Calculated properties

CsSb(CO3)F2 (P1) | r²SCAN | formation energy: -2.0 eV per atom
ClCs3H4Hg (I4/mcm, no. 140) | r2SCAN+rVV10 | formation energy: -0.7 eV per atom
H6IrLiSr (F-43m, no. 216) | DFT-LDA | formation energy: -0.7 eV per atom
AsMg6N2Sb (Fm-3m, no. 225) | r²SCAN | formation energy: -0.8 eV per atom
GaN4SbZn2 (I-4, no. 82) | r²SCAN | formation energy: -0.2 eV per atom
DyYO2Te (P21/c) | r²SCAN | formation energy: -3.3 eV per atom
Ga2O7Si2 (P-1, no. 2) | r²SCAN | formation energy: -2.6 eV per atom
CaPo6Te2 (P4/nmm, no. 129) | r²SCAN | formation energy: -0.4 eV per atom
ZnCN2 (I-4m2) | rev-vdW-DF2 | formation energy: -0.1 eV per atom
Al5CoCuSc (I4mm, no. 107) | GGA-PBEsol | formation energy: -0.4 eV per atom
K2Cu5Te5 (Cmcm) | r²SCAN | formation energy: -0.4 eV per atom
Nb2MoPd2 (I4/mmm) | r²SCAN | formation energy: -0.3 eV per atom
Ca2GaPd3 (R-3m, no. 166) | r²SCAN | formation energy: -0.8 eV per atom
H6LaSrTc (P3m1, no. 156) | r²SCAN | formation energy: -0.5 eV per atom
BeGa2Tc (I4/mmm, no. 139) | r²SCAN | formation energy: -0.2 eV per atom
BaCl4Pb (P21/m, no. 11) | r2SCAN+rVV10 | formation energy: -2.2 eV per atom
MgPd4InAl (P4/mmm) | r²SCAN | formation energy: -0.6 eV per atom
PbS2 (I4/mcm, no. 140) | r²SCAN | formation energy: -0.4 eV per atom
Cl2Sc (Pm, no. 6), without spin polarization | r²SCAN | formation energy: -2.1 eV per atom
BO3Sb (Cc, no. 9) | r²SCAN | formation energy: -1.9 eV per atom
LiP2SbSe6 (P21, no. 4) | r²SCAN | formation energy: -0.4 eV per atom
FeMn2O6Sb (R3, no. 146) | r2SCAN+U | formation energy: -1.9 eV per atom
SnSr4Te5 (Imm2, no. 44) | r²SCAN | formation energy: -1.7 eV per atom
CdClF (P4/nmm, no. 129) | rev-vdW-DF2 | formation energy: -1.7 eV per atom